DFT results

LiAg2Al in Fm-3m, on the lattice of LiAg2In; PBE; average DOS within approximately ±0.2 eV of the Fermi level: 0.308 states/eV per atom; Fermi velocity averaged over the Fermi surface: 11.33 10⁵ m/s; Voigt–Reuss–Hill shear modulus: 20.86 GPa; Hill Young's modulus E_H: 51.84 GPa; elastic tensor component C11: 46.74 GPa; elastic tensor component C12: 27.00 GPa